Computed values

Sr3Ta4O12 [Im-3]; r2SCAN (remark: metallic, and in good metals electrons carry most of the heat); κel at 300 K from the Wiedemann–Franz relation 52 W m-1 K-1; B/G 1.73; longitudinal sound velocity 6.67 km s⁻¹; shear wave velocity 3.81 km s⁻¹; Debye-averaged speed of sound 4.23 km s⁻¹; TD 530 K; minimal lattice thermal conductivity (k_min) 1.4 W m-1 K-1
La5Sb3Br [P63/mcm]; r2SCAN+rVV10 (remark: metallic, and in good metals electrons carry most of the heat); electronic part of the thermal conductivity (WF law, r2SCAN, 300 K) 9.4 W m-1 K-1; B/G 1.67; longitudinal sound velocity 4.04 km s⁻¹; shear wave velocity 2.33 km s⁻¹; Debye-averaged speed of sound 2.59 km s⁻¹; TD 247 K; minimal lattice thermal conductivity (k_min) 0.50 W m-1 K-1
tetragonal TiNbIn2 intermetallic [P4/mmm]; r2SCAN (remark: metallic, and in good metals electrons carry most of the heat); κel at 300 K from the Wiedemann–Franz relation 46 W m-1 K-1; B/G 1.88; longitudinal sound velocity 4.80 km s⁻¹; shear wave velocity 2.68 km s⁻¹; Debye-averaged speed of sound 2.98 km s⁻¹; TD 331 K; minimal lattice thermal conductivity (k_min) 0.79 W m-1 K-1
hexagonal iron gallium boride Fe6Ga2B [P-62m]; r2SCAN (remark: metallic, and in good metals electrons carry most of the heat); electronic thermal conductivity at 300 K from the Wiedemann–Franz law (PBEsol) 35 W m-1 K-1; B/G 2.05; longitudinal sound velocity 5.86 km s⁻¹; shear wave velocity 3.19 km s⁻¹; Debye-averaged speed of sound 3.55 km s⁻¹; TD 467 K; minimal lattice thermal conductivity (k_min) 1.3 W m-1 K-1
La2InGe2 [P4/mbm]; r2SCAN (remark: metallic, and in good metals electrons carry most of the heat); κel at 300 K from the Wiedemann–Franz relation 12 W m-1 K-1; B/G 1.75; longitudinal sound velocity 4.00 km s⁻¹; shear wave velocity 2.28 km s⁻¹; Debye-averaged speed of sound 2.53 km s⁻¹; TD 253 K; minimal lattice thermal conductivity (k_min) 0.53 W m-1 K-1
orthorhombic Sc5PS4 [Immm]; r2SCAN (remark: metallic, and in good metals electrons carry most of the heat); κel at 300 K from the Wiedemann–Franz relation 28 W m-1 K-1; B/G 1.66; longitudinal sound velocity 7.28 km s⁻¹; shear wave velocity 4.21 km s⁻¹; Debye-averaged speed of sound 4.67 km s⁻¹; TD 532 K; minimal lattice thermal conductivity (k_min) 1.3 W m-1 K-1
BaCa2Ag2Sn2 [R-3m]; r2SCAN (remark: metallic, and in good metals electrons carry most of the heat); electron thermal conductivity at 300 K via the Wiedemann–Franz relation (PBEsol including spin–orbit interaction) 12 W m-1 K-1; B/G 1.52; longitudinal sound velocity 3.71 km s⁻¹; shear wave velocity 2.20 km s⁻¹; Debye-averaged speed of sound 2.43 km s⁻¹; TD 233 K; minimal lattice thermal conductivity (k_min) 0.47 W m-1 K-1
antiperovskite Ti3InC; r2SCAN (remark: metallic, and in good metals electrons carry most of the heat); κel at 300 K from the Wiedemann–Franz relation 17 W m-1 K-1; B/G 1.60; longitudinal sound velocity 6.97 km s⁻¹; shear wave velocity 4.07 km s⁻¹; Debye-averaged speed of sound 4.52 km s⁻¹; TD 543 K; minimal lattice thermal conductivity (k_min) 1.4 W m-1 K-1
tetragonal Nb3Ga2 intermetallic [P4/mbm]; r2SCAN (remark: metallic, and in good metals electrons carry most of the heat); κel at 300 K from the Wiedemann–Franz relation 39 W m-1 K-1; B/G 1.68; longitudinal sound velocity 6.22 km s⁻¹; shear wave velocity 3.59 km s⁻¹; Debye-averaged speed of sound 3.98 km s⁻¹; TD 463 K; minimal lattice thermal conductivity (k_min) 1.1 W m-1 K-1
hexagonal La3Pd2CuIn3 intermetallic [P-62m]; r2SCAN (remark: metallic, and in good metals electrons carry most of the heat); κel at 300 K from the Wiedemann–Franz relation 15 W m-1 K-1; B/G 3.33; longitudinal sound velocity 3.58 km s⁻¹; shear wave velocity 1.66 km s⁻¹; Debye-averaged speed of sound 1.87 km s⁻¹; TD 193 K; minimal lattice thermal conductivity (k_min) 0.46 W m-1 K-1
orthorhombic MoPd intermetallic [Pmma]; r2SCAN (remark: metallic, and in good metals electrons carry most of the heat); κel at 300 K from the Wiedemann–Franz relation 36 W m-1 K-1; B/G 2.45; longitudinal sound velocity 5.83 km s⁻¹; shear wave velocity 3.00 km s⁻¹; Debye-averaged speed of sound 3.35 km s⁻¹; TD 405 K; minimal lattice thermal conductivity (k_min) 1.1 W m-1 K-1
hexagonal LaZn5 intermetallic [P6/mmm]; r2SCAN (remark: metallic, and in good metals electrons carry most of the heat); κel at 300 K from the Wiedemann–Franz relation 24 W m-1 K-1; B/G 2.03; longitudinal sound velocity 4.32 km s⁻¹; shear wave velocity 2.36 km s⁻¹; Debye-averaged speed of sound 2.63 km s⁻¹; TD 299 K; minimal lattice thermal conductivity (k_min) 0.74 W m-1 K-1
SmPd2Al3 [P6/mmm]; r2SCAN (remark: metallic, and in good metals electrons carry most of the heat); κel at 300 K from the Wiedemann–Franz relation 49 W m-1 K-1; B/G 1.83; longitudinal sound velocity 5.50 km s⁻¹; shear wave velocity 3.09 km s⁻¹; Debye-averaged speed of sound 3.44 km s⁻¹; TD 392 K; minimal lattice thermal conductivity (k_min) 0.95 W m-1 K-1
hexagonal nickel gallium telluride Ni3GaTe2 [P63/mmc]; r2SCAN+rVV10 (remark: metallic, and in good metals electrons carry most of the heat); electronic part of the thermal conductivity (WF law, r2SCAN, 300 K) 33 W m-1 K-1; B/G 1.95; longitudinal sound velocity 3.54 km s⁻¹; shear wave velocity 1.95 km s⁻¹; Debye-averaged speed of sound 2.18 km s⁻¹; TD 247 K; minimal lattice thermal conductivity (k_min) 0.60 W m-1 K-1
Zr3Zn3N [Fd-3m]; r2SCAN (remark: metallic, and in good metals electrons carry most of the heat); κel at 300 K from the Wiedemann–Franz relation 5.9 W m-1 K-1; B/G 1.61; longitudinal sound velocity 5.91 km s⁻¹; shear wave velocity 3.44 km s⁻¹; Debye-averaged speed of sound 3.82 km s⁻¹; TD 453 K; minimal lattice thermal conductivity (k_min) 1.1 W m-1 K-1
orthorhombic scandium zirconium ruthenium silicide Sc2ZrRu3Si3 [Amm2]; r2SCAN (remark: metallic, and in good metals electrons carry most of the heat); κel at 300 K from the Wiedemann–Franz relation 13 W m-1 K-1; B/G 1.70; longitudinal sound velocity 6.87 km s⁻¹; shear wave velocity 3.95 km s⁻¹; Debye-averaged speed of sound 4.38 km s⁻¹; TD 523 K; minimal lattice thermal conductivity (k_min) 1.3 W m-1 K-1
rhombohedral SrY2Al9 intermetallic [R-3m]; r2SCAN (remark: metallic, and in good metals electrons carry most of the heat); κel at 300 K from the Wiedemann–Franz relation 26 W m-1 K-1; B/G 1.81; longitudinal sound velocity 6.10 km s⁻¹; shear wave velocity 3.44 km s⁻¹; Debye-averaged speed of sound 3.82 km s⁻¹; TD 418 K; minimal lattice thermal conductivity (k_min) 0.97 W m-1 K-1
tetragonal Hf2MoPd intermetallic [P4/mmm]; r2SCAN (remark: metallic, and in good metals electrons carry most of the heat); κel at 300 K from the Wiedemann–Franz relation 43 W m-1 K-1; B/G 2.69; longitudinal sound velocity 4.37 km s⁻¹; shear wave velocity 2.18 km s⁻¹; Debye-averaged speed of sound 2.44 km s⁻¹; TD 277 K; minimal lattice thermal conductivity (k_min) 0.70 W m-1 K-1
cubic Zr2MoCu intermetallic [Fm-3m]; r2SCAN (remark: metallic, and in good metals electrons carry most of the heat); κel at 300 K from the Wiedemann–Franz relation 37 W m-1 K-1; B/G 2.61; longitudinal sound velocity 5.23 km s⁻¹; shear wave velocity 2.63 km s⁻¹; Debye-averaged speed of sound 2.95 km s⁻¹; TD 336 K; minimal lattice thermal conductivity (k_min) 0.85 W m-1 K-1
cubic PdGa intermetallic [P213]; r2SCAN (remark: metallic, and in good metals electrons carry most of the heat); κel at 300 K from the Wiedemann–Franz relation 50 W m-1 K-1; B/G 2.62; longitudinal sound velocity 4.75 km s⁻¹; shear wave velocity 2.39 km s⁻¹; Debye-averaged speed of sound 2.68 km s⁻¹; TD 325 K; minimal lattice thermal conductivity (k_min) 0.88 W m-1 K-1
monoclinic Ba2Zn3Al intermetallic [Cm]; r2SCAN (remark: metallic, and in good metals electrons carry most of the heat); electronic thermal conductivity at 300 K from the Wiedemann–Franz law (PBEsol) 8.2 W m-1 K-1; B/G 3.24; longitudinal sound velocity 2.92 km s⁻¹; shear wave velocity 1.36 km s⁻¹; Debye-averaged speed of sound 1.54 km s⁻¹; TD 152 K; minimal lattice thermal conductivity (k_min) 0.34 W m-1 K-1
monoclinic Pd7Ga3 intermetallic [C2/m]; r2SCAN (remark: metallic, and in good metals electrons carry most of the heat); κel at 300 K from the Wiedemann–Franz relation 37 W m-1 K-1; B/G 3.05; longitudinal sound velocity 4.72 km s⁻¹; shear wave velocity 2.25 km s⁻¹; Debye-averaged speed of sound 2.54 km s⁻¹; TD 309 K; minimal lattice thermal conductivity (k_min) 0.86 W m-1 K-1
hexagonal yttrium zirconium boride YZrB4 [P6/mmm]; r2SCAN (remark: metallic, and in good metals electrons carry most of the heat); κel at 300 K from the Wiedemann–Franz relation 80 W m-1 K-1; B/G 1.00; longitudinal sound velocity 9.21 km s⁻¹; shear wave velocity 6.02 km s⁻¹; Debye-averaged speed of sound 6.60 km s⁻¹; TD 880 K; minimal lattice thermal conductivity (k_min) 2.4 W m-1 K-1
cubic Ti4CN3 [Pm-3m]; r2SCAN (remark: metallic, and in good metals electrons carry most of the heat); κel at 300 K from the Wiedemann–Franz relation 43 W m-1 K-1; B/G 1.38; longitudinal sound velocity 10.4 km s⁻¹; shear wave velocity 6.31 km s⁻¹; Debye-averaged speed of sound 6.97 km s⁻¹; TD 976 K; minimal lattice thermal conductivity (k_min) 2.8 W m-1 K-1